{"formula": "tetragonal VRh3Ga2", "sg": "P4/mmm, #123", "xc": "DFT-r2SCAN", "largest magnetic moment from the spin density integrated over an atomic sphere [μB]": 1.08}
{"formula": "Hf6CoRh5", "sg": "Cmmm", "xc": "DFT-r2SCAN", "largest magnetic moment from the spin density integrated over an atomic sphere [μB]": 1.63}
{"formula": "tetragonal V4PdPt5", "sg": "P4/mmm, #123", "xc": "DFT-r2SCAN", "largest magnetic moment from the spin density integrated over an atomic sphere [μB]": 1.11}
{"formula": "tetragonal K3ZnNi2F9", "sg": "P4/mmm, #123", "xc": "r2SCAN+U", "largest magnetic moment from the spin density integrated over an atomic sphere [μB]": 1.74}
{"formula": "hexagonal VFeB4", "sg": "P6/mmm, #191", "xc": "DFT-r2SCAN", "largest magnetic moment from the spin density integrated over an atomic sphere [μB]": 2.21}
{"formula": "orthorhombic Cr5Rh6Al", "sg": "Immm, #71", "xc": "DFT-r2SCAN", "largest magnetic moment from the spin density integrated over an atomic sphere [μB]": 2.91}
{"formula": "orthorhombic Mn3Ru", "sg": "Immm, #71", "xc": "DFT-r2SCAN", "largest magnetic moment from the spin density integrated over an atomic sphere [μB]": 3.68}
{"formula": "tetragonal FeRu2Al3", "sg": "P4/mmm, #123", "xc": "DFT-r2SCAN", "largest magnetic moment from the spin density integrated over an atomic sphere [μB]": 2.56}